Calculated properties

DFT (r2SCAN) gives N at the coincidence interface of Ru(0001) with N-terminated WC-type TaN(0001) (most stable site, one solute atom per 1.01 nm², matched at 16:13 surface cells, rotated by 13.9°, TaN strained by 2.2% and 2.2%) (remark: an idealized interface, with no sites tried inside the TaN) a nearest Ru neighbour distance from the N solute of 1.93 Å, a net Bader charge of the N solute of -0.88 e and a V<sub>Voronoi</sub> of the N solute of 12.4 Å3.
r2SCAN+rVV10 gives the reaction Hf(NMe2)4 → C8H23HfN4* + H* (by C-H scission; Hf(NMe2)4 = tetrakis(dimethylamido)hafnium) at a full inhibitor layer of methanesulfonic acid (bound by MeSO3H → CH3SO3* + ½ H2; 5.7 per nm²) on bare Ru(0001) surface (1.57 nm² cell) (remark: an inhibitor lifts off the surface, over an unknown barrier; includes a rearrangement of the surface; the inhibitors move aside, over an unknown barrier) a length of the reacting C–H bond in the transition-state structure of 1.50 Å, a length of the reacting H–Ru bond in the transition-state structure of 2.82 Å and a length of the reacting C–Ru bond in the transition-state structure of 3.79 Å.
DFT (LDA) predicts that wurtzite ZnO with 25% Ca on the cation sublattice ((0001) film at -3% biaxial strain, one quasi-random Zn36Ca12O48 cell) (remark: not checked against measurements) has an a lattice parameter of 3.224 Å and a c-axis lattice parameter of 5.375 Å.
transition-state theory on r2SCAN+rVV10 gives a single Mg atom adsorbed at a close-packed step of Mo(110) (remark: this method missed its lab check on barriers; the slab's magnetism may be an artefact) a terrace hopping rate per path at 25 °C of 1.2e+09 s⁻¹, a terrace hopping rate per path at 100 °C of 5.6e+09 s⁻¹, a terrace hopping rate per path at 250 °C of 3.3e+10 s⁻¹ and a terrace hopping rate per path at 400 °C of 9e+10 s⁻¹.
ωB97M-V//ωB97X-D3(BJ) gives the gas-phase dissociation HfH(vinyl)3 → HfH(vinyl)2 + C2H3 (remark: not checked against measurements) a BDE(0 K) of 3.78 eV.
PBEsol on r2SCAN geometries gives the model's only Ta atom bonded to five N in the electrode in a stack of metal-insulator-metal stack (amorphous HfO<sub>2</sub>, TaN(001) electrodes, O excess of 4.8 atoms/nm²) (remark: atoms' shifts narrowly missed their lab check; one small model of the interface; the stack has a lower, rebuilt form) an initial-state Ta 4f core-level shift relative to the average line inside the electrode of -0.33 eV.
LAK gives ZrSi2-type HfSi<sub>2</sub> (r2SCAN structure, axes c < a < b) a ⟨v<sub>F</sub>⟩ of 7.29 ×10⁵ m/s.
r2SCAN (VASP) predicts that sulfur replacing nitrogen at the intrinsic stacking fault on the (111) plane in AlN (F-43m, cubic) (charge +1, relative to its site in the bulk on the polar fault's lower-energy side) (remark: not checked against measurements; uncertain by about 0.02 eV from the potential step across the fault) has a site energy E<sub>site</sub> in hexagonal (ABA) stacking at a distance of 0.3 Å from the central plane of the fault in the anion-face direction of 0.507 eV, an E<sub>site</sub> at d = 2.2 Å from the fault center (cation-face side, hexagonal layer) of 0.147 eV, a site energy E<sub>site</sub> in cubic (ABC) stacking at a distance of 2.8 Å from the central plane of the fault in the anion-face direction of 0.542 eV, a site energy at 4.7 Å from the fault center toward the cation face (cubic stacking) of -0.078 eV and a site energy at 12.3 Å from the fault center toward the cation face (cubic stacking) of 0.003 eV.
r2SCAN+rVV10 gives NiCp2 adsorbed on amorphous HfO2 with 6.7 OH per nm² (coverage 0.84 per nm², intact) (remark: one small patch, and a learned potential made the glass) a minimum nonbonded H(ads)···Hf(surf) distance of 3.08 Å and a largest Ni-C bond length change upon adsorption of 0.028 Å.
r2SCAN+rVV10 gives (Al, Ta):HfO<sub>2</sub>, antipolar orthorhombic Pbca, Al/(all cations) = 12.5%, Ta/(all cations) = 12.5% (stress-free, one quasi-random Hf24Al4Ta4O64 cell) (remark: not checked against measurements) a total energy difference with respect to the polar Pca2_1 polymorph of 16.5 meV per formula unit.
LDA on r2SCAN+rVV10 geometries predicts that a free-standing (111) slab of polar orthorhombic (Pca21) ZrO<sub>2</sub> with 5 cation layers (polar axis c, with 1 × (O²⁻ added on the positive face and O²⁻ taken off on the negative face) per 46 Å² cell) (remark: not checked against measurements) has a bulk energy of the parent phase with respect to monoclinic P21/c bulk of 40.1 meV per cation and a vacuum level difference between the polar faces (positive minus negative) of 0.17 eV.
r2SCAN+rVV10 predicts that the reaction C6H6N* + H2O → aniline + OH* at a full inhibitor layer of aniline (bound by aniline → C6H6N* + ½ H2; 4.5 per nm²) on TiN(100) (clean surface) (1.78 nm² cell) has a Bader charge on the reacting Ti atom in the transition state of 1.97 e, a Bader charge on the reacting N atom in the transition state of -1.28 e, a Bader charge on the reacting O atom in the transition state of -1.22 e and a Bader charge on the reacting H atom in the transition state of 0.57 e.
r2SCAN+rVV10//rev-vdW-DF2 predicts that C2H6 adsorbed on Si-terminated hexagonal MoSi2(10-11) (remark: the same calculation in rev-vdW-DF2 missed its lab check on binding energies) has a Gibbs adsorption energy within the harmonic approximation at 200 °C and 10 Pa of 0.70 eV, a Gibbs adsorption energy within the harmonic approximation at 300 °C and 10 Pa of 0.88 eV and a Gibbs adsorption energy within the harmonic approximation at 400 °C and 10 Pa of 1.06 eV.
rev-vdW-DF2 predicts that the surface reaction AlClF<sub>2</sub>* → AlClF* + F* on the Al-terminated γ-TiAl(110) surface has a TS Al···F distance (bond cleavage) of 3.25 Å, a magnitude of the imaginary frequency at the transition state in the rigid-slab approximation of 115 cm^-1, a net Bader charge of the adsorbate at the transition state of -1.66 e and a ZPE(TS) − ZPE(reactant state) of -0.02 eV.
hybrid DFT (HSE06) predicts that the C–vacancy complex (C<sub>N</sub>–V<sub>N</sub>) in Si<sub>2</sub>N<sub>2</sub>O (Cmc2<sub>1</sub>, orthorhombic) (charge -1, spin 1/2, about C1 symmetry) has a net unpaired spin on all carbon atoms combined of 0.00 electrons, a net unpaired spin on all nitrogen atoms combined of 0.20 electrons, a net unpaired spin on all oxygen atoms combined of 0.07 electrons and a net unpaired spin on all silicon atoms combined of 0.74 electrons.
LAK on r2SCAN geometries gives a Zn atom (bonded to 4 O; 3.75 Å from the defect) at an O vacancy (charge 0; the missing O was bonded to 1 In and 3 Zn; nearest metals In at 1.7 Å, Zn at 1.7 Å, Zn at 1.7 Å, Zn at 2.6 Å and Zn at 3.3 Å) in amorphous InZnO_x (In/Zn = 1/1) (remark: such values missed their lab check; a learned potential made the glass) a zinc-67 quadrupolar coupling C_Q of -19.1 MHz.
r2SCAN+rVV10 gives wurtzite GaN with 16.7% Lu on the cation sublattice (stress-free, one quasi-random Ga40Lu8N48 cell, lowest unconstrained path found for polarization reversal in 48 formula units) a transition-state cell volume normalised by the number of cation sites of 24.63 Å3, an axial ratio c/a at the transition state of 1.606 and a calculated energy band gap (at the transition state) of 2.14 eV.
hybrid DFT (HSE06) predicts that Ni substituting for B in zinc blende BP (remark: less sure for a partly filled d or f shell; a charge may not be stable; this method missed its lab check) has a (-/2-) thermodynamic transition level above the valence band edge of 1.84 eV and a (-/2-) thermodynamic transition level below the conduction band edge of 0.12 eV.
r2SCAN+rVV10 gives the reaction Cl* + H* → HCl(g) (recombinative desorption) at neighbouring atoms of two dimers in one row (Si-Cl and Si-H) on P-substituted, otherwise H-terminated Si(001)-2×1 (a single P, paired with the first atom in its dimer) (no H on P, 2.36 nm² cell) a difference in zero-point energy between the separated products and the reactant state (products minus reactant) of -0.08 eV.
r2SCAN-D4//ωB97X-D3(BJ) predicts that the gas-phase dissociative electron attachment e⁻ + GaMe3(PH3) → GaMe2(PH3)⁻ + CH3 (remark: not checked against measurements) has a reaction threshold energy from thermochemistry at 0 K of 2.23 eV.
B3LYP-D4/C-PCM with 12 explicit outer waters gives the aqueous [Fe(C<sub>6</sub>H<sub>5</sub>N<sub>3</sub>)(H<sub>2</sub>O)<sub>5</sub>]²⁺ ion (octahedral, quintet, ligand bound by 1 ring N, protonated at ring N; ligand, in any protonation state: benzotriazole) an avg. d(Fe–N_ring) of 2.196 Å, a mean Fe–O(H2O) bond length of 2.176 Å, a number of H-bonds donated by the solute to the outer waters of 11 and a hydrogen-bond number N<sub>HB</sub> (donor: outer waters, acceptor: solute) of 5.
DFT (r2SCAN) predicts that the tetragonal (P42/nmc) phase of HfO<sub>2</sub> doped with Sr on 3.12% of cation sites, with 1.56% of the O sites vacant for charge compensation (clamped to the polar phase's (111) plane at +3% biaxial strain, in its own lowest orientation, one quasi-random Hf31SrO63 cell) (remark: the same calculation in r2SCAN+rVV10 missed its lab check; the tetragonal cell is distorted, and is tetragonal only on average) has an average low-frequency dielectric constant at constant strain of 25.5, a static κ normal to the film at fixed strain, fourfold axis about 55° off the film normal of 21.6, a lowest principal low-frequency permittivity at constant strain, electronic plus ionic of 20.6, an intermediate principal static dielectric constant (strain-clamped) of 26.0 and a largest principal static relative permittivity ε^S of 30.1.
transition-state theory on HSE06-D3(BJ)//r2SCAN+rVV10 with a ωB97M-V cluster correction gives the reaction O-H* + SiHCl3 → O-SiCl3* + H2 (first ligand exchange) on α-cristobalite SiO<sub>2</sub>(101) with a single-silanol density of 4.9 nm⁻² (1.63 nm² cell) (remark: r2SCAN+rVV10 missed its lab check on barriers) a base-10 logarithm of the forward reaction rate constant (s⁻¹) from the adsorbed complex at 300 °C of -1.5 and a base-10 logarithm of the forward reaction rate constant (s⁻¹) from the adsorbed complex at 400 °C of 0.5.
r2SCAN+rVV10 gives the reaction Hf-O + HCl → Hf-Cl + H-O of one molecule with one Hf-O bond in HfSiO<sub>4</sub> (amorphous) (at one 1.99 Å bond picked for a low transition state, with the attacked Hf bonded to 5 O, and the leaving O to 1 Si and 1 Hf at an angle of 109° to the bond, in the product) (remark: a learned potential made the glass; other bonds change too; the attacked bond doesn't fully break) a q<sub>Bader</sub>(attacked Hf) of 2.59 e, a Bader charge on the leaving O atom of -1.48 e, a Bader charge of the chlorine from the molecule of -0.69 e and a Bader charge of the transferred hydrogen of 0.70 e.
DD-PBE0 on HSE06 geometries gives Sn substituting for Zn in wurtzite ZnO (charge +1, spin 1/2, about C3v symmetry, nucleus: Zn with 4 O at 1.94 to 2.05 Å, 3.29 Å from the atom with the most spin, mean of 3 alike) (remark: probably depends on the cell's size; the isotropic part lacks core polarization) an isotropic hyperfine coupling constant of ⁶⁷Zn of 16.1 MHz and a b(⁶⁷Zn) (hyperfine convention A∥ = a + 2b) of 0.27 MHz.
ωB97M-V//ωB97X-D3(BJ) gives the gas-phase dissociation TiEt⁻ → Ti⁻ + C2H5 (remark: not checked against measurements) a dissociation energy at 0 K of 2.51 eV.
rev-vdW-DF2//r2SCAN+rVV10 predicts that the reaction H* + H* → H2(g) (recombinative desorption) at the two atoms of one dimer (Ge-H and Ge-H) on otherwise clean Si<sub>0.5</sub>Ge<sub>0.5</sub>(001)(2×1) of an unrelaxed epilayer lattice-locked to silicon, −2.0% biaxial strain (2.36 nm² cell) (remark: r2SCAN+rVV10 missed its lab check on barriers; a higher saddle may lie on the way; one random arrangement of the alloy; other bonds change too; the surface rearranged as it relaxed) has an activation energy E<sub>a</sub> of 1.73 eV and an E<sub>a</sub>,rev (from adsorbed products) of 0.98 eV.
detailed balance with unit sticking on optB88-vdW//rev-vdW-DF2 predicts that HMe-amd adsorbed on Ni(111) (HMe-amd: N,N'-dimethylacetamidine) (remark: the same calculation in rev-vdW-DF2 missed its lab check on binding energies) has a log10 of the thermal desorption rate constant k<sub>des</sub> in s⁻¹ at 200 °C of 3.0, a log10 of the thermal desorption rate constant k<sub>des</sub> in s⁻¹ at 300 °C of 5.9 and a log10 of the thermal desorption rate constant k<sub>des</sub> in s⁻¹ at 400 °C of 7.9.
DFT (LDA) gives TiO<sub>2</sub> (anatase, 8 f.u.) with La on 1 of the Ti sites and F on 1 of the O sites (lowest arrangement found, stress-free, space group Cm, the ideal anatase cell's axes a ≤ b) (remark: not checked against measurements; functionals give different space groups; includes local shifts around the defects) a mean Ti polar displacement along the a axis of 0.030 Å, a mean polar off-centring of titanium along the b axis of 0.000 Å and a mean polar displacement Δ_Ti along c of 0.070 Å.
dielectric-dependent range-separated hybrid r2SCAN predicts that an adatom of Mg on free-standing monolayer 2H-WSe2 (remark: such values missed their lab check) has a (+/0) thermodynamic transition level above the valence band edge of 1.17 eV, a (+/0) thermodynamic transition level below the conduction band edge of 1.41 eV and a (+1/0) charge transition level relative to the vacuum level of -4.60 eV.
r2SCAN-D4//ωB97X-D3(BJ) gives OAc⁻ formation from SnCl<sub>3</sub>(OAc) by gas-phase DEA with loss of neutral SnCl<sub>3</sub> (remark: not checked against measurements) a reaction threshold energy from thermochemistry at 0 K of 0.38 eV.
PBE0-D3(BJ)//ωB97X-D3(BJ) predicts that the reactant complex (RC) for the ligand-exchange reaction WO2Cl2 + AlH3 → WH(O)2Cl + AlH2Cl in the gas phase (S = 0) (remark: not checked against measurements) has a H<sub>rel</sub> (298 K, separated reactants as zero) of -141.9 kJ mol⁻¹.